DFT results

crystal; system; functional; remark; result
TiCl4/a-Al2O3 with 7.2 surface OH groups per nm²; coverage 0.90 × 10¹⁴ cm⁻², molecular state; r²SCAN+rVV10; "one small patch, and a learned potential made the glass; the surface is metastable, as it has a lower form"; "net Bader charge on the adsorbate -0.14 e; vacuum level shift on adsorption 0.72 eV"
Ru(Me-amd)(CO)2 adsorbed on Ru/Si-terminated CsCl-type RuSi(110); Me-amd: N,N'-dimethylacetamidinate; rev-vdW-DF2; -; "net Bader charge on the adsorbate -0.73 e; work function change on adsorption (one adsorbate per 1.7 nm²) -0.55 eV; highest harmonic wavenumber of the adsorbate 3069 cm-1"
Al(iPr-amd)(CH3) adsorbed on Al/Ni-terminated NiAl(110); iPr-amd: N,N'-diisopropylacetamidinate; rev-vdW-DF2; -; "net Bader charge on the adsorbate 0.43 e; work function change on adsorption (one adsorbate per 1.64 nm²) -1.02 eV; highest harmonic wavenumber of the adsorbate 3037 cm-1"
SiH2OC(CH3)(CHC(CH3)(O)) on NiSi(111) terminated by both Ni and Si; -; rev-vdW-DF2; -; "net Bader charge on the adsorbate -2.39 e; work function change on adsorption (one adsorbate per 1.16 nm²) -0.16 eV; highest harmonic wavenumber of the adsorbate 3059 cm-1"
CH3O adsorbed on Al-terminated Al3Ta(110); -; rev-vdW-DF2; -; "net Bader charge on the adsorbate -0.97 e; work function change on adsorption (one adsorbate per 1.4 nm²) -0.19 eV; highest harmonic wavenumber of the adsorbate 3007 cm-1"
SiF4 adsorbed on chlorinated monoclinic HfO2(-111), with 2.3 terminal Cl and 6.9 bridging Cl per nm²; coverage 0.76 per nm², intact; r²SCAN+rVV10; -; "net Bader charge on the adsorbate -0.02 e; vacuum level shift on adsorption 0.03 eV"
InEt3 adsorbed on α-cristobalite SiO2(101) with 4.9 single silanols per nm²; coverage 0.61 per nm², intact; r²SCAN+rVV10; -; "net Bader charge on the adsorbate 0.01 e; vacuum level shift on adsorption -0.02 eV"
CNC(CH3)NC/Ru(10-15) adsorption system; -; rev-vdW-DF2; -; "net Bader charge on the adsorbate -1.34 e; work function change on adsorption (one adsorbate per 1.35 nm²) -0.23 eV; highest harmonic wavenumber of the adsorbate 3053 cm-1"
EtCOOH adsorbed on 4H-SiC(0001), with one OH on each top Si atom; coverage 1.02 × 10¹⁴ cm⁻², molecular state; r²SCAN+rVV10; an idealized termination; "net Bader charge on the adsorbate -0.01 e; vacuum level shift on adsorption -0.18 eV"
NH3/Si(111)-(2×2) adatom/rest-atom reconstruction (bare); coverage 0.65 × 10¹⁴ cm⁻², molecular state; r²SCAN+rVV10; -; "net Bader charge on the adsorbate 0.04 e; vacuum level shift on adsorption -1.25 eV"
WO(CH3)Cl3/W(110) adsorption system; -; rev-vdW-DF2; some starts fell apart, so it may be short-lived; "net Bader charge on the adsorbate -1.75 e; work function change on adsorption (one adsorbate per 1.14 nm²) 0.08 eV; highest harmonic wavenumber of the adsorbate 3045 cm-1"
SiH3 on a free-standing MoS2 monolayer; coverage 0.72 × 10¹⁴ cm⁻², molecular state; r²SCAN+rVV10; the gap nearly closes, so it's sensitive to the cell and method; "net Bader charge on the adsorbate 0.77 e; vacuum level shift on adsorption -0.60 eV; magnitude of the adsorbate's Hirshfeld spin moment 0.01 μB"
NH2NH/Ir(111) adsorption system; -; rev-vdW-DF2; -; "net Bader charge on the adsorbate -0.12 e; work function change on adsorption (one adsorbate per 1.03 nm²) -1.24 eV; highest harmonic wavenumber of the adsorbate 3364 cm-1"
adsorbed CH3N(CH3)NH on N/Ti-terminated TiN(100); -; rev-vdW-DF2; -; "net Bader charge on the adsorbate -0.56 e; work function change on adsorption (one adsorbate per 1.07 nm²) -0.34 eV; highest harmonic wavenumber of the adsorbate 3294 cm-1"
nitrogen adatom on the TiSi (210) facet terminated by Si (axis convention b < c < a); -; rev-vdW-DF2; -; "net Bader charge on the adsorbate -1.70 e; work function change on adsorption (one adsorbate per 0.97 nm²) 0.16 eV; highest harmonic wavenumber of the adsorbate 545 cm-1"
CH3NCH adsorbed on Co/Si-terminated CoSi2(110); -; rev-vdW-DF2; -; "net Bader charge on the adsorbate -1.00 e; work function change on adsorption (one adsorbate per 1.21 nm²) -0.70 eV; highest harmonic wavenumber of the adsorbate 3037 cm-1"
Nb(CH3NCH2)(N(CH3)2) adsorbed on Si-terminated NbSi2(10-12); -; rev-vdW-DF2; -; "net Bader charge on the adsorbate -0.84 e; work function change on adsorption (one adsorbate per 1.53 nm²) -1.11 eV; highest harmonic wavenumber of the adsorbate 3007 cm-1"
adsorbed atomic Cl on the Si termination of C54-TiSi2(111) with Si preadsorbed at 13.2 atoms nm⁻²; cell cross-section 1.36 nm^2; rev-vdW-DF2; "the surface itself rearranges; an adsorbed state may be short-lived; the search may have missed a lower arrangement of the layer"; "net Bader charge on the adsorbate -0.74 e; work function change on adsorption -0.12 eV; highest harmonic wavenumber of the adsorbate 320 cm-1"
Ti(C2H4)Br3/γ-TiAl(110) (Al-terminated); -; rev-vdW-DF2; -; "net Bader charge on the adsorbate -2.24 e; work function change on adsorption (one adsorbate per 1.37 nm²) 0.26 eV; highest harmonic wavenumber of the adsorbate 2985 cm-1"
Al(C2H5)2(ads) on Al-terminated CuAl2(001), θ phase; -; rev-vdW-DF2; -; "net Bader charge on the adsorbate 0.04 e; work function change on adsorption (one adsorbate per 1.46 nm²) -0.19 eV; highest harmonic wavenumber of the adsorbate 2993 cm-1"
InMe3 adsorbed on bare β-Mo2N(001); coverage 0.69 × 10¹⁴ cm⁻², molecular state; r²SCAN+rVV10; "the surface is metastable, as it has a lower form; at best metastable, as a reacted form is lower in r2SCAN+rVV10"; "net Bader charge on the adsorbate -0.46 e; work function change on adsorption -0.21 eV"
atomic H adsorbed on Si-terminated tetragonal MoSi2(112) precovered with 14.5 F per nm²; 1.24 nm² cell; rev-vdW-DF2; "the surface itself rearranges; the layer has a lower arrangement that the search missed; may include a further rebuilding of the surface"; "net Bader charge on the adsorbate -0.33 e; work function change on adsorption -0.09 eV; highest harmonic wavenumber of the adsorbate 1786 cm-1"
CH2CHCHC adsorbed on Co/Si-terminated CoSi(100); -; rev-vdW-DF2; -; "net Bader charge on the adsorbate -1.55 e; work function change on adsorption (one adsorbate per 1.17 nm²) -0.36 eV; highest harmonic wavenumber of the adsorbate 3115 cm-1"
cyclo[CCHCHCHCH]* on Al/Co-terminated CoAl(110); -; rev-vdW-DF2; -; "net Bader charge on the adsorbate -1.17 e; work function change on adsorption (one adsorbate per 0.91 nm²) -0.37 eV; highest harmonic wavenumber of the adsorbate 3114 cm-1"
COOH adsorbed on Al/Ir-terminated IrAl(110); -; rev-vdW-DF2; -; "net Bader charge on the adsorbate -0.59 e; work function change on adsorption (one adsorbate per 1.02 nm²) 0.08 eV; highest harmonic wavenumber of the adsorbate 3587 cm-1"
H2O on Cl-precovered Rh(111) (6.0 Cl/nm²); cell cross-section 1.01 nm^2; rev-vdW-DF2; -; "net Bader charge on the adsorbate 0.08 e; work function change on adsorption -0.21 eV; highest harmonic wavenumber of the adsorbate 3561 cm-1"
Mo(NtBu)2(NMe2)2 adsorbed on hydroxylated anatase TiO2(001), with 4.7 terminal OH per nm²; coverage 0.39 × 10¹⁴ cm⁻², molecular state; r²SCAN+rVV10; the real surface's reconstruction is left out; "net Bader charge on the adsorbate 0.30 e; vacuum level shift on adsorption -0.79 eV"
H2O adsorbed on GaAs(100)-(2×2), ending in As dimers with one H each; coverage 0.78 × 10¹⁴ cm⁻², molecular state; r²SCAN+rVV10; -; "net Bader charge on the adsorbate -0.03 e; vacuum level shift on adsorption -0.30 eV"
RuCp2 adsorbed on diamond(100)-(2×1), with one H on each dimer atom; coverage 0.99 × 10¹⁴ cm⁻², molecular state; r²SCAN+rVV10; -; "net Bader charge on the adsorbate -0.01 e; vacuum level shift on adsorption -0.08 eV"
CH2CH2OH on F-precovered Mo(110) (10.7 F/nm²); cell cross-section 1.12 nm^2; rev-vdW-DF2; the layer has a lower arrangement that the search missed; "net Bader charge on the adsorbate -0.26 e; work function change on adsorption -0.42 eV; highest harmonic wavenumber of the adsorbate 3422 cm-1"
CCCHCC on the Sc/Si-terminated ScSi(010) surface (c < a < b setting); -; rev-vdW-DF2; -; "net Bader charge on the adsorbate -2.73 e; work function change on adsorption (one adsorbate per 1.16 nm²) 0.80 eV; highest harmonic wavenumber of the adsorbate 2956 cm-1"
Ta(NH)F3/ε-TaN(10-11) (N-terminated surface); -; rev-vdW-DF2; -; "net Bader charge on the adsorbate -0.76 e; work function change on adsorption (one adsorbate per 1.12 nm²) 0.68 eV; highest harmonic wavenumber of the adsorbate 3310 cm-1"